r2SCAN gives S substituting for Si at the coincidence interface of tetragonal MoSi2(110) with O-terminated α-quartz SiO2(0001) (one solute atom per 1.59 nm², matched at 9:7 surface cells, rotated by 19°, SiO2 strained by 4.4% and 4%) (remark: not checked against measurements; an idealized interface, with no sites tried inside the SiO2; the partner has distorted; the conductor would break within itself first; the fracture surfaces are metastable; the bare oxygen-rich face may have a lower form) a surface segregation energy of a substitutional solute from bulk MoSi2 onto the MoSi2 fracture surface (< 0 when bound) of -3.91 eV.
r2SCAN+rVV10 gives an orthorhombic (Pca2_1) Hf0.5Zr0.5O2(001) ferroelectric capacitor with Mo(110) electrodes at zero bias (8-cation-layer ordered-alloy film, bcc-Mo electrodes strained to the film lattice, monodomain, sharp interfaces, P relative to cubic fluorite, topmost cation layer fully substituted with Y, 1/2 O vacancies at the top interface per cation in that layer, P pointing toward the top electrode) (remark: not checked against measurements) a ΔΦBn (top interface, vs. stoichiometric interface) of -0.63 eV.
r2SCAN+rVV10 gives an isolated C adatom on single-layer hexagonal BN (remark: the adatom is metastable, as it's lower once it enters or rearranges the surface) a nearest N neighbor distance at the minimum-energy binding site of 1.61 Å, a perpendicular height over the clean surface's highest atom, in the most favorable site of 1.75 Å, a Bader charge q in the most favorable site of -0.24 e and a size of the adatom's Hirshfeld spin moment at its lowest-energy binding site of 1.32 μB.
r2SCAN ΔSCF on r2SCAN+rVV10 geometries predicts that an O atom (bonded to 3 Co of the surface) of the adsorbed product of the step OMe* → O* + CH3* (earlier: OMe is adsorbed alone) on uncovered (0001) face of cobalt (surface coverage 1.19 nm⁻²) (remark: not checked against measurements; the product may have lower forms) has a core-level O 1s binding-energy shift (relative to O bonded to H and C in gaseous MeOH, after adding the adsorbate-free surface's work function) of -4.97 eV, an initial-state part of the O 1s shift (relative to O bonded to H and C in gaseous MeOH, after adding the adsorbate-free surface's work function) of 0.74 eV and a final-state (screening) part of the O 1s shift (relative to O bonded to H and C in gaseous MeOH, after adding the adsorbate-free surface's work function) of -5.71 eV.
r2SCAN gives CoSi2 (space group Fm-3m, No. 225) a heat of formation of -0.42 eV per atom. Measurements on CoSi2 (Fm-3m) find a formation enthalpy of -102.9 kJ/mol.
rev-vdW-DF2 predicts that the band of the antisymmetric Hf-Cl stretch of Cl bonded to Hf (mixed with the symmetric Hf-N stretch of NH2 bonded to Hf and Si; one mode per cell) at the reacting site after the step N-H* + HfCl4 → N-HfCl3* + HCl on α-cristobalite SiO2(101) slab bearing 4.9 NH2 per square nanometer of surface (cell area 1.6 nm²) (remark: such values missed their lab check in r2SCAN+rVV10; one of several forms of this termination; the product may have lower forms; less sure, as it couples to atoms that were held) has a harmonic normal-mode frequency of 306 cm^-1.
r2SCAN predicts that a Ga atom (bonded to 5 O; 3.76 Å from the defect) at interstitial H (charge -1; as H on metal; nearest metals Ga at 1.6 Å, Ga at 2.3 Å, Ga at 3.0 Å, Ga at 3.1 Å and Ga at 3.2 Å) in am-Ga2O3 (remark: not checked against measurements; a learned potential made the glass; usually not the lowest form at this charge; without the cell's charged background, about 0.2 eV higher per unit of positive charge; with the core hole its sign may differ) has a Ga 1s binding energy shift in the initial-state approximation, relative to the Ga mean in the pristine film of -0.43 eV and an initial-state contribution to the Ga 1s binding energy shift, referenced to the same atom with no defect present of -0.23 eV.
HSE06 predicts that the W–Si complex (W_Hf–Si_Hf) in HfZrO4 (space group Pc, No. 7) (polar orthorhombic phase, Hf and Zr in alternate (001) planes, charge +1, spin 1/2, about C1 symmetry, nucleus: W with 7 O at 1.87 to 2.36 Å, part of the defect and with the most spin) (remark: transition-metal guests' couplings missed their lab check; the orbital term is left out, and may be large; the isotropic part lacks core polarization; in a test radical the isotropic part was over 25% off the all-electron value) has an anisotropic ¹⁸³W hyperfine coupling constant b (A∥ = a + 2b) of -35.8 MHz.
ωB97M-V/SMD//B3LYP-D4 gives the aqueous cleavage of the Ge-Ge bond of GeH3-GeH3 (a cluster model of germanium) by HF2⁻ with NH4⁺ (3 more waters included explicitly, 1 mol dm⁻³ etchant with its components already associated, proceeds directly with no adduct) (remark: this method missed its lab check) an E_elec(RC) rel. to isolated reactants of -15.5 kJ/mol, an electronic energy of the transition state relative to the separated reactants (Ge-F forms, Ge-Ge breaks and H transfer) of 110.4 kJ/mol and an electronic energy ΔE of the product complex referenced to the free reactants of -18.4 kJ/mol.
RPBE ΔSCF on r2SCAN+rVV10 geometries gives a surface Ti atom (bonded to 5 N, and to C of the adsorbate; 0.1 Å below the adsorbate-free surface's top heavy atom) beside the adsorbed product of the step CCTBA → CO* + C11H10Co2O5* (CCTBA dissociates at its Co-C bond) on pristine TiN(100) (surface coverage 0.86 nm⁻²) (remark: its lab check passed, but had no case like this; its calibration, in a metal, may not carry over; the product may have lower forms) a BE(Ti 2p3/2) relative to the Fermi edge with single-line experimental calibration of 454.65 eV.
r2SCAN gives the H–Y complex (H_i–Y_Hf) in monoclinic HfO2 (space group P2_1/c, No. 14) (overall spin moment 1 μB when the defect charge is -1, 0 μB when it is -2, metastable arrangement when it is -1) (remark: one charge is never the lowest (negative U); the pair isn't bound at some charges; such energies were too low in their lab check) a vertical luminescence energy for conduction-band electron capture, initial defect charge -1 of 0.52 eV and a Franck-Condon photoionization energy for electron release from charge -2 of 3.97 eV.
r2SCAN+rVV10 predicts that trimethylindium (TMIn) adsorbed on a bare Ru(10-10) slab (coverage 1.09 per nm², reacted: split into InCH3 (on Ru) and 2 × CH3 (on Ru), 2 In-C bonds opened) has a nonlocal dispersion contribution to the adsorption energy of -0.69 eV.
rev-vdW-DF2 gives CH2CHCH adsorbed on Ni-terminated δ-Ni2Si(100) (axes b < a < c) precovered with 11.5 Si per nm² (surface cell area 1.05 nm²) (remark: the surface itself rearranges) a net QTAIM charge on the adsorbate of -1.26 e, an adsorption-induced work function shift Δφ of -0.23 eV and a highest unscaled harmonic adsorbate frequency ω_max of 3028 cm^-1.
CCSD(T)//ωB97X-D3(BJ) predicts that gas-phase ligand exchange between B(CH3)3 and GeH4 to form BH(CH3)2 and GeH3CH3 (remark: not checked against measurements) has an enthalpy change from reactants to products at 298 K of 21.6 kJ/mol.
G0W0@ωB97X-D3(BJ)//ωB97X-D3(BJ) gives gaseous Zn(dmae) (name: (2-dimethylaminoethoxo)zinc) (remark: not checked against measurements) a binding energy of occupied level 1, counted from the highest, with levels of like energy grouped of 7.0 eV, a binding energy of occupied level 2, counted from the highest, with levels of like energy grouped of 8.9 eV, a binding energy of occupied level 3, counted from the highest, with levels of like energy grouped of 9.2 eV, a binding energy of occupied level 4, counted from the highest, with levels of like energy grouped of 9.4 eV, a binding energy of occupied level 5, counted from the highest, with levels of like energy grouped of 10.4 eV and a binding energy of occupied level 6, counted from the highest, with levels of like energy grouped of 10.7 eV.
HSE06 ΔSCF on r2SCAN+rVV10 geometries gives a C atom (bonded to 2 F and C, and to Ga of the surface) of intact adsorbed hexafluorobutadiene on pristine GaAs(110) (surface coverage 0.74 nm⁻²) (remark: its lab check passed, but had no case like this) an EB(C 1s) (adsorbate-free surface E_vac = 0, calibrated to one experimental line) of 293.20 eV.